Computed values

Within r²SCAN+rVV10 with HSE06 band edges, Te vacancy in CaLaAgTe3 (P21/m) (site 2e at 0.75 0.25 1.0) (remark: further charges may be stable) is found to have an unpaired electron count at charge +2 of 0.00, an unpaired electron count at charge +1 of 1 and an unpaired electron count at charge 0 of 0.00.
Within r²SCAN with HSE06 band edges, Li on Zn's site in Mg4ZnO5 (C2/m) (remark: further charges may be stable) is found to have an unpaired electron count at charge 0 of 1 and an unpaired electron count at charge -1 of 0.00.
Within r2SCAN, the (101) surface of BaSrHf2O6 (I-42m) (ending in half a plane of BaO over O, from the bulk band edges) is found to have an IP of 6.21 eV.
A (12-1) slab of lanthanum tungsten oxide La<sub>3</sub>WO<sub>7</sub> (#11) (terminated by O over O and O, from the bulk band edges) was studied in HSE06, where its conduction band minimum below the vacuum level equals 2.36 eV.
Within r²SCAN+rVV10 with HSE06 band edges, a Se vacancy (VSe) in cadmium beryllium selenide Cd<sub>3</sub>BeSe<sub>4</sub> (#215) (defect formation energy minimized over growth conditions) is found to have a defect formation energy with E<sub>F</sub> halfway between the VBM and CBM of 0.97 eV.
O vacancy in ThOSe (P4/nmm) was studied in r²SCAN with HSE06 band edges (remark: further charges may be stable), where its unpaired electron count at charge +2 equals 0.00, its unpaired electron count at charge +1 equals 1 and its unpaired electron count at charge 0 equals 0.00.
Within r2SCAN, a (01-12) slab of Ca-Pt-Al compound Ca<sub>3</sub>Pt<sub>7</sub>Al<sub>2</sub> (#166) (terminated by Pt<sub>2</sub>Al over Ca) is found to have a perpendicular relaxation of the outermost aluminum atoms away from the slab's central plane of 0.06 Å and a perpendicular relaxation of the outermost platinum atoms away from the slab's central plane of -0.22 Å.
Within r2SCAN, the N–H complex (N<sub>O</sub>–H<sub>i</sub>) in B1 MgO is found to have a complex binding energy for (N<sub>O</sub>–H<sub>i</sub>)<sup>+1</sup> from N<sub>O</sub><sup>0</sup> + H<sub>i</sub><sup>+1</sup> (energy released on pairing) of 1.04 eV, a complex binding energy for (N<sub>O</sub>–H<sub>i</sub>)<sup>0</sup> from N<sub>O</sub><sup>-1</sup> + H<sub>i</sub><sup>+1</sup> (energy released on pairing) of 2.63 eV and a complex binding energy for (N<sub>O</sub>–H<sub>i</sub>)<sup>-2</sup> from N<sub>O</sub><sup>-1</sup> + H<sub>i</sub><sup>-1</sup> (energy released on pairing) of -0.34 eV.
Cu2RuCl6 (R-3, no. 148) was studied in r²SCAN+rVV10, where its net magnetization equals 0.13 T and its electron spin polarisation at ε<sub>F</sub> equals -100 %.
A randomly substituted solid solution of Gd<sub>0.5</sub>Er<sub>0.5</sub>PdSi (#59) was studied in r2SCAN, where its mean abs. μ<sub>spin</sub> in Gd spheres (excl. Er 4f moments) equals 7.06 μB.
Within r²SCAN+rVV10, a (0001) slab of 3R-Ta<sub>2</sub>CS<sub>2</sub> (terminated by S over Ta) is found to have a work function of 5.58 eV.
N replacing O (NO) in SmBO<sub>3</sub> (#2) (Wyck. 2i, x/a = 0.38, y/b = 0.83, z/c = 0.8) was studied in r²SCAN with HSE06 band edges, where its unpaired electron count at charge +1 equals 2, its unpaired electron count at charge 0 equals 1 and its unpaired electron count at charge -1 equals 0.00.